At the r²SCAN level, MgAg₂Al₂ in C2/m shows a density of states within about 0.2 eV of the Fermi energy of 0.250 states/eV per atom.